Relaxed structures from a DFT study of Ga on Si's site next to S on C's site in SiC (P63mc)

They can include metastable forms and reference structures, such as a clean host or a free molecule. Learned potentials proposed many of the starting structures, and made any amorphous part.

A periodic cell (C199GaSSi199, charge +1), relaxed in DD-r2SCAN (15.1% exact exchange):
400
Lattice="15.3472 0 0 -7.6736 13.291 0 0 0 20.0951" pbc="T T T"
C 6.14 0 1.881
C 9.208 0.001 1.881
C -1.535 2.659 1.888
C 1.545 2.661 1.871
C 4.609 2.66 1.877
C 7.673 2.66 1.881
C 10.734 2.662 1.869
C 0.006 5.325 1.871
C 3.07 5.318 1.881
C 6.139 5.318 1.883
C 9.207 5.318 1.881
C 12.271 5.324 1.872
C -4.606 7.976 1.882
C -1.537 7.979 1.877
C 1.538 7.979 1.877
C 4.605 7.975 1.883
C 7.673 7.975 1.883
C -6.139 10.632 1.882
C -3.069 10.634 1.881
C 0 10.634 1.881
C 3.07 10.633 1.881
C 6.139 10.631 1.881
C -4.602 13.288 1.877
C 4.602 13.282 1.869
C 7.676 13.283 1.872
Si 0.026 1.759 2.469
Si 3.081 1.768 2.5
Si 6.14 1.772 2.506
Si 9.202 1.772 2.504
Si 12.252 1.758 2.463
Si 1.538 4.433 2.506
Si 4.605 4.431 2.509
Si 7.672 4.432 2.509
Si 10.739 4.434 2.5
Si -1.534 4.46 2.469
Si -3.07 7.096 2.505
Si 0.002 7.102 2.5
Si 3.07 7.09 2.509
Si 6.138 7.089 2.511
Si 9.207 7.091 2.509
Si -4.603 9.748 2.508
Si -1.535 9.75 2.508
Si 1.534 9.749 2.506
Si 4.604 9.745 2.509
Si 7.674 9.746 2.509
Si -6.133 12.401 2.505
Si -3.067 12.404 2.508
Si -0.001 12.405 2.508
Si 3.065 12.401 2.504
Si 6.14 12.401 2.5
C 0.024 1.759 4.368
C 3.084 1.765 4.382
C 6.143 1.77 4.396
C 9.207 1.773 4.399
C 12.251 1.757 4.359
C 1.535 4.431 4.398
C 4.604 4.43 4.401
C 7.673 4.431 4.401
C 10.74 4.433 4.397
C -1.535 4.459 4.368
C -3.069 7.092 4.4
C 0 7.105 4.382
C 3.068 7.09 4.401
C 6.138 7.089 4.402
C 9.208 7.09 4.402
C -4.602 9.748 4.399
C 4.604 9.747 4.401
C 7.674 9.747 4.402
C -1.535 9.751 4.399
C 1.535 9.753 4.396
C -6.136 12.404 4.4
C -3.066 12.404 4.399
C 0.002 12.407 4.4
C 3.069 12.405 4.399
C 6.139 12.402 4.397
Si 13.811 2.658 4.695
Si 3.077 -0.001 5.021
Si 6.141 0 5.02
Si 9.207 0 5.021
Si 1.567 2.658 5.015
Si 4.612 2.656 5.018
Si 7.669 2.659 5.019
Si 10.727 2.667 5.008
Si 0.015 5.345 5.015
Si 3.071 5.318 5.024
Si 6.137 5.317 5.023
Si 9.201 5.321 5.021
Si 12.266 5.327 5.01
Si -4.606 7.98 5.02
Si -1.532 7.983 5.021
Si 1.536 7.984 5.017
Si 4.603 7.973 5.023
Si 7.672 7.974 5.023
Si -6.136 10.629 5.02
Si -3.067 10.635 5.022
Si 0 10.635 5.02
Si 3.067 10.63 5.019
Si 6.139 10.625 5.021
Si 4.603 13.274 5.008
Si 7.676 13.276 5.01
C 9.209 0.001 6.907
C 1.653 2.596 6.863
S 13.778 2.639 6.86
C 4.636 2.653 6.902
C 7.666 2.655 6.904
C 10.703 2.658 6.906
C -3.084 5.348 6.906
C 3.067 5.316 6.909
C 6.138 5.317 6.908
C 9.203 5.32 6.909
C 0.005 5.452 6.863
C -4.608 7.988 6.905
C -1.545 7.995 6.907
C 1.545 8.006 6.902
C 4.603 7.975 6.908
C 7.673 7.975 6.908
C -6.13 10.624 6.905
C -3.068 10.635 6.907
C -0.001 10.639 6.905
C 3.062 10.629 6.904
C 6.139 10.627 6.909
C -7.655 13.263 6.906
C -4.592 13.273 6.907
C -1.531 13.288 6.905
C 4.583 13.257 6.906
Si 1.566 0.88 7.543
Si 4.612 0.882 7.536
Si 7.67 0.884 7.538
Si 3.113 3.528 7.527
Si 6.143 3.545 7.537
Si 9.165 3.548 7.54
Si -1.524 6.234 7.543
Si 1.542 6.249 7.527
Si 4.601 6.202 7.537
Si 7.665 6.206 7.538
Si 10.721 6.237 7.54
Si -3.07 8.872 7.538
Si 0 8.87 7.535
Si 3.071 8.865 7.537
Si 6.137 8.852 7.538
Si 9.206 8.86 7.539
Si -4.595 11.513 7.538
Si -1.534 11.52 7.536
Si 1.531 11.518 7.538
Si 4.586 11.481 7.54
Si 7.692 11.483 7.54
Si 13.81 0.629 7.625
Si 10.729 0.879 7.552
Ga 0.267 3.699 7.65
Si 12.053 3.671 7.625
C 1.535 0.887 9.435
C 4.605 0.885 9.426
C 7.672 0.886 9.427
C 10.742 0.886 9.436
C 3.068 3.54 9.426
C 6.137 3.544 9.428
C 9.202 3.544 9.429
C -1.534 6.203 9.435
C 1.53 6.205 9.425
C 4.602 6.202 9.427
C 7.671 6.203 9.427
C 10.739 6.207 9.429
C -3.071 8.862 9.428
C -0.001 8.863 9.426
C 3.068 8.86 9.427
C 6.137 8.859 9.427
C 9.207 8.86 9.428
C -4.604 11.518 9.428
C -1.535 11.519 9.427
C 1.534 11.519 9.427
C 4.6 11.514 9.429
C 7.675 11.514 9.429
C 13.81 0.866 9.453
C 12.258 3.553 9.453
C 0.007 3.549 9.57
Si 3.066 5.315 10.046
Si 3.073 -0.001 10.053
Si 6.137 -0.001 10.05
Si -1.528 2.663 10.072
Si 1.543 2.655 10.091
Si 4.602 2.657 10.051
Si 7.665 2.657 10.054
Si 10.722 2.652 10.075
Si -3.071 5.34 10.07
Si 0 5.326 10.091
Si 6.135 5.316 10.05
Si 9.202 5.32 10.054
Si -4.606 7.981 10.054
Si -1.535 7.98 10.053
Si 1.532 7.975 10.051
Si 4.601 7.972 10.05
Si 7.672 7.974 10.051
Si -6.134 10.63 10.054
Si -3.069 10.634 10.051
Si -0.003 10.633 10.05
Si 3.063 10.627 10.054
Si 6.138 10.627 10.054
Si -7.655 13.28 10.071
Si 1.526 13.287 10.055
Si 4.587 13.277 10.075
C 3.071 -0.001 11.937
C 6.138 0 11.933
C 9.206 -0.001 11.936
C 4.604 2.657 11.935
C 7.671 2.658 11.935
C 10.737 2.657 11.945
C 13.8 2.652 11.947
C -3.071 5.32 11.943
C 3.067 5.316 11.932
C 6.137 5.316 11.933
C 9.206 5.317 11.934
C -4.605 7.976 11.935
C -1.536 7.978 11.937
C 1.533 7.976 11.935
C 4.602 7.974 11.932
C 7.672 7.975 11.933
C -6.139 10.633 11.935
C -3.07 10.633 11.934
C -0.001 10.633 11.933
C 3.067 10.632 11.935
C 6.138 10.632 11.934
C -7.673 13.289 11.943
C 4.599 13.288 11.945
C 1.546 2.651 11.964
C -0.001 5.331 11.964
Si 0.001 1.772 12.573
Si 3.076 1.768 12.577
Si 6.137 1.772 12.564
Si 9.201 1.77 12.569
Si 12.271 1.769 12.577
Si -1.535 4.433 12.573
Si 1.536 4.432 12.574
Si 4.602 4.43 12.562
Si 7.67 4.431 12.563
Si 10.739 4.433 12.569
Si -3.07 7.094 12.569
Si -0.001 7.097 12.577
Si 3.067 7.088 12.562
Si 6.137 7.088 12.562
Si 9.206 7.09 12.563
Si -4.604 9.748 12.564
Si -1.536 9.749 12.564
Si 1.532 9.747 12.564
Si 4.602 9.745 12.563
Si 7.673 9.746 12.563
Si -6.135 12.403 12.569
Si -3.069 12.404 12.564
Si -0.003 12.404 12.564
Si 3.063 12.401 12.569
Si 6.138 12.401 12.569
C -0.002 1.772 14.458
C 3.073 1.769 14.461
C 6.138 1.772 14.452
C 9.206 1.772 14.455
C 12.274 1.771 14.46
C -1.537 4.43 14.458
C 1.535 4.431 14.459
C 4.603 4.43 14.451
C 7.672 4.43 14.451
C 10.741 4.431 14.454
C -3.07 7.09 14.455
C -0.001 7.094 14.461
C 3.068 7.089 14.451
C 6.138 7.089 14.451
C 9.207 7.089 14.451
C -4.605 9.747 14.452
C -1.536 9.748 14.452
C 1.533 9.748 14.452
C 4.603 9.747 14.451
C 7.673 9.747 14.451
C -6.138 12.405 14.455
C -3.069 12.405 14.452
C -0.001 12.405 14.452
C 3.067 12.404 14.455
C 6.138 12.404 14.454
Si 0 -0.001 15.075
Si 6.138 0 15.073
Si 9.205 -0.001 15.074
Si 1.536 2.658 15.075
Si 4.605 2.659 15.075
Si 7.671 2.659 15.073
Si 10.74 2.658 15.076
Si 13.81 2.658 15.077
Si -3.071 5.318 15.075
Si 0 5.319 15.075
Si 3.07 5.318 15.074
Si 6.137 5.317 15.072
Si 9.206 5.318 15.072
Si -4.606 7.976 15.073
Si -1.536 7.978 15.077
Si 1.535 7.977 15.075
Si 4.603 7.974 15.072
Si 7.672 7.975 15.072
Si -6.139 10.632 15.073
Si -3.07 10.633 15.073
Si -0.001 10.633 15.073
Si 3.068 10.632 15.073
Si 6.138 10.631 15.072
Si -4.602 13.29 15.077
Si 4.602 13.289 15.076
C 0 -0.001 16.957
C 3.07 -0.001 16.958
C 6.138 0 16.956
C 9.207 0 16.956
C 12.277 -0.001 16.957
C -1.536 2.658 16.958
C 1.535 2.658 16.958
C 4.605 2.659 16.957
C 7.672 2.659 16.955
C 10.741 2.659 16.957
C -3.071 5.318 16.957
C -0.001 5.318 16.958
C 3.07 5.318 16.956
C 6.138 5.317 16.955
C 9.206 5.318 16.955
C -4.606 7.976 16.955
C -1.536 7.977 16.958
C 1.535 7.976 16.957
C 4.604 7.975 16.955
C 7.673 7.975 16.955
C -6.139 10.632 16.955
C -3.07 10.633 16.956
C -0.001 10.633 16.956
C 3.069 10.633 16.955
C 6.138 10.632 16.955
Si 1.536 0.885 17.582
Si 4.604 0.886 17.583
Si 7.672 0.887 17.583
Si 10.741 0.886 17.581
Si 13.812 0.886 17.581
Si 0 3.545 17.582
Si 3.071 3.546 17.581
Si 6.139 3.546 17.583
Si 9.205 3.546 17.581
Si 12.277 3.545 17.581
Si -1.535 6.205 17.582
Si 1.536 6.204 17.581
Si 4.604 6.203 17.583
Si 7.672 6.204 17.582
Si 10.74 6.204 17.581
Si -3.071 8.862 17.583
Si 0 8.862 17.583
Si 3.07 8.861 17.583
Si 6.138 8.86 17.582
Si 9.207 8.861 17.583
Si -4.604 11.518 17.583
Si -1.535 11.519 17.583
Si 1.534 11.519 17.583
Si 4.604 11.516 17.581
Si 7.673 11.517 17.581
C 1.536 0.886 19.471
C 4.605 0.887 19.473
C 7.673 0.887 19.473
C 10.742 0.886 19.471
C 13.813 0.886 19.473
C 0.001 3.545 19.473
C 3.072 3.547 19.47
C 6.14 3.546 19.472
C 9.205 3.547 19.469
C 12.277 3.546 19.473
C -1.535 6.204 19.471
C 1.537 6.205 19.47
C 4.605 6.204 19.473
C 7.672 6.204 19.473
C 10.74 6.205 19.47
C -3.071 8.862 19.472
C 0 8.862 19.473
C 3.071 8.862 19.472
C 6.139 8.86 19.473
C 9.207 8.861 19.473
C -4.605 11.518 19.472
C -1.535 11.519 19.473
C 1.535 11.519 19.473
C 4.604 11.516 19.469
C 7.673 11.516 19.47
Si 6.139 0 20.092
Si 9.207 0 20.09
Si -1.534 2.659 20.083
Si 1.54 2.66 20.083
Si 4.606 2.66 20.089
Si 7.672 2.66 20.09
Si 10.737 2.661 20.08
Si -3.073 5.322 20.082
Si 0.004 5.321 20.083
Si 3.071 5.318 20.091
Si 6.139 5.318 20.093
Si 9.206 5.319 20.09
Si -4.605 7.977 20.091
Si -1.536 7.978 20.089
Si 1.536 7.977 20.089
Si 4.604 7.975 20.093
Si 7.673 7.975 20.093
Si -6.138 10.632 20.091
Si -3.07 10.633 20.092
Si -0.001 10.634 20.092
Si 3.069 10.632 20.09
Si 6.139 10.631 20.09
Si -7.672 13.286 20.082
Si -4.603 13.289 20.089
Si 4.603 13.286 20.08

A periodic cell (C199GaSSi199, net moment 1 μB), relaxed in DD-r2SCAN (15.1% exact exchange):
400
Lattice="15.3472 0 0 -7.6736 13.291 0 0 0 20.0951" pbc="T T T"
Si 0 -0.001 -0.001
Si -1.535 2.658 -0.002
Si 1.534 2.658 -0.002
Si 7.673 2.659 -0.002
Si -3.07 5.317 -0.002
Si 3.069 5.317 -0.002
Si 6.139 5.318 -0.001
Si 9.207 5.318 -0.001
Si -4.605 7.975 0
Si 4.605 7.975 0
Si 7.673 7.975 0
Si -6.139 10.632 0
Si -3.071 10.632 -0.002
Si 3.07 10.632 -0.002
Si 6.139 10.632 0
C 0 -0.001 1.882
C 6.139 0 1.88
C 9.208 0 1.88
C 1.536 2.657 1.88
C 4.608 2.66 1.875
C 7.673 2.659 1.88
C 10.738 2.66 1.875
C 13.81 2.657 1.88
C -3.071 5.317 1.881
C 0 5.319 1.879
C 3.07 5.317 1.881
C 6.139 5.317 1.883
C 9.207 5.317 1.883
C -4.605 7.975 1.883
C -1.539 7.978 1.875
C 1.538 7.978 1.875
C 4.605 7.975 1.883
C 7.673 7.975 1.884
C -6.139 10.633 1.884
C -3.071 10.633 1.88
C 0 10.634 1.879
C 3.07 10.633 1.88
C 6.139 10.633 1.884
C -4.604 13.287 1.876
C 4.603 13.287 1.876
Si 0 1.771 2.509
Si 3.077 1.768 2.497
Si 6.14 1.772 2.507
Si 9.206 1.772 2.507
Si 12.269 1.768 2.497
Si -1.536 4.431 2.508
Si 1.535 4.431 2.508
Si 4.604 4.43 2.509
Si 7.673 4.431 2.511
Si 10.742 4.43 2.509
Si -3.069 7.089 2.51
Si 0 7.099 2.496
Si 3.069 7.089 2.51
Si 6.138 7.089 2.512
Si 9.208 7.089 2.512
Si -4.604 9.747 2.512
Si -1.536 9.748 2.507
Si 1.535 9.748 2.507
Si 4.604 9.747 2.512
Si 7.673 9.747 2.512
Si -6.139 12.405 2.51
Si -3.069 12.404 2.508
Si 0 12.405 2.507
Si 3.068 12.404 2.508
Si 6.138 12.405 2.51
C 0 1.772 4.398
C 3.09 1.76 4.374
C 6.143 1.771 4.396
C 9.203 1.771 4.396
C 12.257 1.76 4.374
C -1.535 4.431 4.396
C 1.535 4.431 4.396
C 4.606 4.429 4.399
C 7.673 4.43 4.401
C 10.741 4.429 4.399
C -3.069 7.09 4.4
C 0 7.114 4.371
C 3.069 7.09 4.4
C 6.138 7.089 4.402
C 9.208 7.089 4.402
C -4.604 9.747 4.402
C 4.604 9.747 4.402
C 7.673 9.747 4.402
C -1.536 9.752 4.395
C 1.535 9.752 4.395
C -6.138 12.405 4.402
C -3.066 12.402 4.397
C 0 12.406 4.396
C 3.065 12.402 4.397
C 6.138 12.405 4.402
Si 0 0.002 5.022
Si 6.141 -0.001 5.018
Si 9.206 -0.001 5.018
Si 1.565 2.642 4.994
Si 13.782 2.642 4.994
Si 4.612 2.655 5.015
Si 7.673 2.657 5.019
Si 10.735 2.655 5.015
Si -3.069 5.315 5.019
Si 3.069 5.315 5.019
Si 6.139 5.316 5.022
Si 9.208 5.316 5.022
Si 0 5.354 4.994
Si -4.603 7.975 5.024
Si -1.535 7.984 5.017
Si 1.535 7.984 5.017
Si 4.603 7.975 5.024
Si 7.673 7.975 5.023
Si -6.139 10.633 5.023
Si -3.068 10.633 5.02
Si 0 10.636 5.016
Si 3.068 10.633 5.02
Si 6.138 10.633 5.023
Si -4.597 13.287 5.016
Si 4.597 13.287 5.016
C 1.645 2.594 6.849
C 13.702 2.594 6.849
C 0 5.447 6.846
C 0 0.002 6.913
C 4.627 2.655 6.903
C 7.673 2.657 6.904
C 10.719 2.655 6.903
C 3.07 5.314 6.905
C 6.14 5.317 6.907
C 9.207 5.317 6.907
C 12.276 5.314 6.905
C -4.604 7.975 6.908
C -1.544 7.997 6.901
C 1.543 7.997 6.901
C 4.603 7.975 6.908
C 7.673 7.975 6.907
C -6.139 10.632 6.908
C -3.068 10.633 6.904
C 0 10.64 6.898
C 3.068 10.633 6.904
C 6.138 10.632 6.908
C -4.59 13.273 6.904
C -1.531 13.289 6.903
C 1.531 13.289 6.903
C 4.59 13.273 6.904
Ga 0 3.548 7.243
Si 1.556 0.877 7.514
Si 4.611 0.882 7.529
Si 7.673 0.886 7.532
Si 10.735 0.882 7.529
Si 13.79 0.877 7.514
Si 3.088 3.531 7.513
Si 6.147 3.544 7.53
Si 9.199 3.544 7.53
Si 12.258 3.531 7.513
Si -1.536 6.225 7.513
Si 1.535 6.225 7.513
Si 4.603 6.202 7.534
Si 7.673 6.204 7.534
Si 10.744 6.202 7.534
Si -3.07 8.868 7.538
Si 0 8.872 7.529
Si 3.069 8.868 7.538
Si 6.138 8.859 7.535
Si 9.208 8.859 7.535
Si -4.598 11.511 7.531
Si -1.534 11.519 7.532
Si 1.533 11.519 7.532
Si 4.597 11.511 7.531
Si 7.673 11.518 7.534
C 1.551 0.858 9.424
C 4.61 0.883 9.426
C 7.673 0.887 9.425
C 10.737 0.883 9.426
C 13.795 0.858 9.424
C 3.102 3.54 9.424
C 6.149 3.547 9.424
C 9.197 3.547 9.424
C 12.244 3.54 9.424
C -1.581 6.231 9.406
C 1.58 6.231 9.406
C 4.608 6.202 9.426
C 7.673 6.204 9.426
C 10.738 6.202 9.426
C -3.071 8.87 9.429
C 0 8.883 9.415
C 3.07 8.87 9.429
C 6.139 8.859 9.426
C 9.207 8.859 9.426
C -4.601 11.508 9.425
C -1.536 11.522 9.425
C 1.535 11.522 9.425
C 4.6 11.508 9.425
C 7.673 11.517 9.426
S 0 3.603 9.503
Si 7.673 2.657 10.048
Si 3.079 5.323 10.049
Si 6.142 5.32 10.047
Si 9.205 5.32 10.047
Si 12.268 5.323 10.049
Si -4.601 7.978 10.047
Si 4.6 7.978 10.047
Si 7.673 7.974 10.047
Si -3.067 10.63 10.048
Si 0 10.64 10.046
Si 3.066 10.63 10.048
Si 6.137 10.628 10.047
Si 9.209 10.628 10.047
Si -4.581 13.262 10.05
Si -1.53 13.287 10.048
Si 1.529 13.287 10.048
Si 4.581 13.262 10.05
Si 1.741 2.537 10.14
Si 13.605 2.537 10.14
Si 4.638 2.652 10.05
Si 10.708 2.652 10.05
Si -1.522 7.993 10.064
Si 1.521 7.993 10.064
Si 7.673 13.279 10.052
Si 0 5.765 10.219
C 6.141 0 11.934
C 9.206 0 11.934
C 4.611 2.655 11.937
C 7.673 2.658 11.933
C 10.735 2.655 11.937
C -3.069 5.317 11.933
C 3.069 5.317 11.933
C 6.139 5.316 11.932
C 9.207 5.316 11.932
C -1.552 7.991 11.948
C 1.552 7.991 11.948
C 4.607 7.974 11.932
C 7.673 7.974 11.931
C 10.74 7.974 11.932
C -6.139 10.632 11.932
C -3.07 10.637 11.933
C 0 10.634 11.934
C 3.07 10.637 11.933
C 6.138 10.632 11.932
C -4.598 13.286 11.936
C 4.598 13.286 11.936
C 7.673 13.288 11.933
C 1.559 2.641 11.97
C 13.788 2.641 11.97
C 0 5.317 12.003
Si 0 1.759 12.573
Si 3.097 1.755 12.593
Si 6.145 1.77 12.566
Si 9.202 1.77 12.566
Si 12.25 1.755 12.593
Si -1.543 4.432 12.578
Si 1.542 4.432 12.578
Si 4.607 4.431 12.563
Si 7.673 4.43 12.561
Si 10.739 4.431 12.563
Si -3.073 7.097 12.566
Si 0 7.119 12.553
Si 3.072 7.097 12.566
Si 6.139 7.089 12.559
Si 9.207 7.089 12.559
Si -4.602 9.745 12.56
Si 4.601 9.745 12.56
Si 7.673 9.745 12.56
Si -1.54 9.752 12.568
Si 1.539 9.752 12.568
Si -6.136 12.399 12.563
Si -3.064 12.401 12.564
Si 0 12.403 12.562
Si 3.064 12.401 12.564
Si 6.135 12.399 12.563
C 6.139 7.089 14.45
C 9.208 7.089 14.45
C 7.673 9.747 14.45
C 0 1.772 14.455
C 3.076 1.767 14.468
C 6.14 1.772 14.454
C 9.206 1.772 14.454
C 12.27 1.767 14.468
C -1.539 4.429 14.46
C 1.538 4.429 14.46
C 4.605 4.429 14.452
C 7.673 4.43 14.451
C 10.742 4.429 14.452
C -3.07 7.088 14.455
C 0 7.1 14.457
C 3.07 7.088 14.455
C -4.604 9.747 14.451
C 4.603 9.747 14.451
C -1.535 9.751 14.457
C 1.534 9.751 14.457
C -6.138 12.405 14.452
C -3.069 12.405 14.454
C 0 12.406 14.452
C 3.068 12.405 14.454
C 6.138 12.405 14.452
Si 6.14 -0.001 15.074
Si 9.207 -0.001 15.074
Si 1.537 2.658 15.079
Si 4.61 2.659 15.08
Si 7.673 2.659 15.074
Si 10.737 2.659 15.08
Si 13.81 2.658 15.079
Si 0 5.325 15.071
Si 3.072 5.318 15.077
Si 6.14 5.318 15.072
Si 9.207 5.318 15.072
Si 12.274 5.318 15.077
Si -4.605 7.974 15.072
Si -1.534 7.978 15.075
Si 1.533 7.978 15.075
Si 4.604 7.974 15.072
Si 7.673 7.974 15.071
Si -6.139 10.631 15.072
Si -3.069 10.632 15.074
Si 0 10.635 15.076
Si 3.069 10.632 15.074
Si 6.138 10.631 15.072
Si -4.602 13.286 15.08
Si 4.601 13.286 15.08
Si 7.673 13.288 15.075
C 0 -0.001 16.956
C 6.139 0 16.956
C 9.208 0 16.956
C -1.535 2.657 16.958
C 1.535 2.657 16.958
C 4.606 2.659 16.959
C 7.673 2.659 16.956
C 10.741 2.659 16.959
C 0 5.317 16.955
C 3.071 5.317 16.959
C 6.139 5.317 16.955
C 9.208 5.317 16.955
C 12.276 5.317 16.959
C -4.606 7.975 16.956
C -1.537 7.976 16.958
C 1.536 7.976 16.958
C 4.605 7.975 16.956
C 7.673 7.975 16.955
C -6.14 10.632 16.955
C -3.071 10.633 16.956
C 0 10.634 16.958
C 3.07 10.633 16.956
C 6.139 10.632 16.955
C -4.604 13.289 16.959
C 4.604 13.289 16.959
Si 1.534 0.885 17.586
Si 4.605 0.886 17.585
Si 7.673 0.886 17.584
Si 10.742 0.886 17.585
Si 13.812 0.885 17.586
Si 0 3.546 17.585
Si 3.07 3.545 17.586
Si 6.14 3.546 17.585
Si 9.206 3.546 17.585
Si 12.277 3.545 17.586
Si -1.535 6.204 17.584
Si 1.535 6.204 17.584
Si 4.605 6.204 17.585
Si 7.673 6.203 17.584
Si 10.742 6.204 17.585
Si -3.071 8.861 17.584
Si 0 8.861 17.584
Si 3.07 8.861 17.584
Si 6.139 8.86 17.584
Si 9.208 8.86 17.584
Si -4.605 11.517 17.585
Si -1.535 11.519 17.585
Si 1.535 11.519 17.585
Si 4.604 11.517 17.585
Si 7.673 11.518 17.584
C 1.534 0.885 19.473
C 4.604 0.886 19.472
C 7.673 0.887 19.473
C 10.743 0.886 19.472
C 13.812 0.885 19.473
C 0 3.545 19.473
C 3.069 3.545 19.473
C 6.14 3.546 19.472
C 9.207 3.546 19.472
C 12.277 3.545 19.473
C -1.536 6.203 19.472
C 1.535 6.203 19.472
C 4.605 6.203 19.474
C 7.673 6.203 19.473
C 10.742 6.203 19.474
C -3.072 8.861 19.472
C 0 8.861 19.472
C 3.071 8.861 19.472
C 6.139 8.861 19.474
C 9.207 8.861 19.474
C -4.605 11.517 19.472
C -1.536 11.519 19.473
C 1.535 11.519 19.473
C 4.605 11.517 19.472
C 7.673 11.518 19.473
Si 6.139 0 20.093
Si 9.208 0 20.093
Si 4.606 2.659 20.091
Si 10.741 2.659 20.091
Si 0 5.317 20.093
Si -1.537 7.976 20.09
Si 1.536 7.976 20.09
Si 0 10.633 20.092
Si -4.605 13.289 20.091
Si 4.604 13.289 20.091
